{"formula": "WRuNiSi3(11-20) surface", "sg": "R3m", "case": "3.9 Å film", "xc": "GGA-PBEsol", "E_vac − EF [eV]": 4.8}
{"formula": "hcp Cu", "sg": "P63/mmc", "xc": "GGA-PBEsol", "electronic DOS in a window of about ±0.4 eV centered on the Fermi energy [states/eV per atom]": 0.347}
{"formula": "CaZnAl", "sg": "C2/m", "case": "Cd dopant on a Zn site (Cd_Zn), 1 in 12", "xc": "GGA-PBEsol", "ΔE_sub [eV]": 0.0}
{"formula": "Y3AlN", "sg": "Pm-3m", "case": "Zn dopant on an Al site (Zn_Al), 1 in 7", "xc": "GGA-PBEsol", "ΔE_sub [eV]": 0.6}
{"formula": "AgCuHgGeS4", "sg": "I-4", "case": "Pt substituting for Cu, 1 in 4", "xc": "GGA-PBEsol", "remark": "doubtful", "M_tot per cell [μB]": 0.168, "highest spin magnetic moment among all atomic sites [μB]": 0.052}
{"formula": "orthorhombic YFeO3(100) surface", "case": "5.5 Å film", "xc": "GGA-PBEsol", "E_vac − EF [eV]": 4.1}
{"formula": "Ta2Nb4As3P3", "sg": "Imm2", "case": "neutral vacant As site (Va_As) (site 1 of 3), 48-atom cell", "xc": "r²SCAN", "electronic DOS in a window of about ±0.4 eV centered on the Fermi energy [states/eV per atom]": 0.283}
{"formula": "Y2RhAl8", "sg": "P4/mmm", "xc": "r2SCAN+D3(BJ)-ATM", "electronic DOS in a window of about ±0.4 eV centered on the Fermi energy [states/eV per atom]": 0.285}
{"formula": "Bi2O2Te", "sg": "I4/mmm", "case": "Li dopant on a Bi site (Li_Bi), 1 in 10", "xc": "DFT-LDA", "electronic DOS in a window of about ±0.4 eV centered on the Fermi energy [states/eV per atom]": 0.225}
{"formula": "TiNiSi-type YPdAl(001) surface", "case": "11.5 Å film", "xc": "r²SCAN", "γ_surf [J/m^2]": 1.5}
{"formula": "Hf2ZrRu3Co3Al3", "sg": "Imm2", "xc": "PET-OMat-S (machine-learned potential)", "cell volume per atom [A^3/atom]": 15}
{"formula": "CuI", "case": "neutral I on the Cu site (I_Cu) in a sheet, 36-atom cell, I-rich", "xc": "r²SCAN", "remark": "doubtful: a label or description may not fit the structure that was computed", "formation energy [eV]": -0.2}
{"formula": "Hf4SnS10", "sg": "C2/m", "case": "two-dimensional structure, 1 layer", "xc": "HSE06+D3", "conduction band minimum below the vacuum level [eV]": 5.2}
{"formula": "NbMnPd14", "sg": "P4/mmm", "xc": "PBEsol+DMFT", "largest persistent d-electron local moment in the paramagnet [μB]": 3.863, "max. d-shell μ_inst [μB]": 3.953}
{"formula": "FeAs4(001) surface", "sg": "C2/m", "case": "4.6 Å film", "xc": "PBEsol+DMFT", "largest persistent d-electron local moment in the paramagnet [μB]": 0.618, "max. d-shell μ_inst [μB]": 1.726, "quasiparticle mass enhancement": 1.617}
{"formula": "NbNiAs(100) surface", "sg": "Pnma", "case": "12.5 Å film", "xc": "HSE", "E_vac − EF [eV]": 5.1}
{"formula": "Nb2PdSi2(100) surface", "sg": "P4/mbm", "case": "9.6 Å film", "xc": "vdW-DF2", "E_vac − EF [eV]": 4.1}
{"formula": "BaMgPF", "sg": "P4/nmm", "case": "(101) surface, 7.8 Å film", "xc": "GGA-PBEsol", "conduction band minimum below the vacuum level [eV]": 3.0}
{"formula": "Na4TiO4", "sg": "P-1", "case": "neutral vacant O site (Va_O) (site 3 of 4), 36-atom cell", "xc": "evGW@r2SCAN", "remark": "doubtful", "computed widest DOS gap near the Fermi level EF [eV]": 3.668}
{"formula": "MoAl4(100) surface", "sg": "I4/m", "case": "16.4 Å film", "xc": "HISS", "E_vac − EF [eV]": 4.7}
{"formula": "HgPbSSe", "sg": "P2/m", "xc": "GGA-PBEsol", "mass density [g/cm³]": 6.362, "⟨dNN⟩ [Å]": 2.524, "cell parameter a [Å]": 7.703, "b-axis lattice constant [Å]": 4.475, "unit-cell edge length c [Å]": 8.073, "interaxial angle β in the conventional cell [degrees]": 103.3}
{"formula": "ilmenite-type ZnGeO3", "xc": "r2SCAN+D3(BJ)", "ΔHf [eV per atom]": -1.8}
{"formula": "Cs2ThH2S4(110) surface", "sg": "P-1", "case": "13.1 Å film", "xc": "HSE12s", "E_vac − E_VBM [eV]": 5.5}
{"formula": "Pt2BiTe3", "sg": "P-3m1", "case": "Sn dopant on a Bi site (Sn_Bi), 1 in 6", "xc": "r²SCAN", "electronic DOS in a window of about ±0.4 eV centered on the Fermi energy [states/eV per atom]": 0.395}
{"formula": "Sc6SiSe5(010) surface", "sg": "C2/m", "case": "5.7 Å film", "xc": "r²SCAN", "electronic DOS in a window of about ±0.2 eV centered on the Fermi energy [states/eV per atom]": 0.430}
{"formula": "MoSi7C8", "sg": "I-4m2", "case": "Sb dopant on a Si site (Sb_Si) (site 1 of 2), 1 in 14", "xc": "HSE", "remark": "doubtful: it includes the strain energy of another functional's geometry", "ΔE_sub [eV]": 4.1}
{"formula": "Ti2MoAu", "sg": "P4/mmm", "xc": "r²SCAN", "computed VBM–CBM gap [eV]": 0.0}
{"formula": "LaRuIrB2(100) surface", "sg": "I-4m2", "case": "5.9 Å film", "xc": "HSE", "E_vac − EF [eV]": 4.1}
{"formula": "Fr2NaRhF6", "sg": "Fm-3m", "case": "Cd dopant on a Na site (Cd_Na), 1 in 4", "xc": "HSE", "remark": "doubtful: a hybrid seldom loses a moment, so this one has probably kept a false state from its start", "computed widest DOS gap near the Fermi level EF [eV]": 2.705, "computed energy of the lowest unoccupied state relative to the highest occupied state [eV]": 0.000, "M_tot per cell [μB]": 0.000, "highest spin magnetic moment among all atomic sites [μB]": 0.000}
{"formula": "CsAuSe2S", "sg": "C2/c", "xc": "MS0", "computed lowest direct bandgap [eV]": 2.157}
{"formula": "Cd3ZnSe2Te2", "sg": "Pm", "case": "Al substituting for Cd (site 2 of 3), 1 in 12", "xc": "BEEF-vdW", "ΔE_sub [eV]": 0.6}
{"formula": "BaGeAs2", "sg": "I-42d", "case": "(110) surface, 7.9 Å film", "xc": "r²SCAN", "γ_surf [J/m^2]": 0.4}